compound; symmetry; system; method; result
Co₂TiRuSi₈; Pmm2, No. 25; -; DFT-PBE; "crystal density 4.772 g/cm3; mean NN distance 2.321 angstrom; a-axis lattice constant 3.771 angstrom; lattice parameter b 5.262 angstrom; length of lattice vector c 8.618 angstrom; ⟨dNN⟩ (Ti site, 8-fold coordination) 2.606 angstrom"
Ge₅Si₂C; P3m1, No. 156; +3% axial strain in the [11-20] direction; DFT-PBEsol; "a-axis lattice constant 3.785 angstrom; length of lattice vector c 12.48 angstrom; crystal density 4.538 g/cm3; mean NN distance 2.258 angstrom; minimum first-shell coordination distance d_min of C 2.015 angstrom; longest center-to-vertex distance in the C coordination polyhedron 2.303 angstrom"
GeSSe; -; freestanding sheet, fixed SnSSe cell; optB88-vdW; calculated band gap 0.42 eV
PtPdSi₂; Pmc2₁, No. 26; -; DFT-PBE; "a-axis lattice constant 3.557 angstrom; lattice parameter b 6.085 angstrom; length of lattice vector c 5.624 angstrom; crystal density 9.757 g/cm3; mean NN distance 2.447 angstrom; minimum first-shell coordination distance d_min of Pd 2.465 angstrom"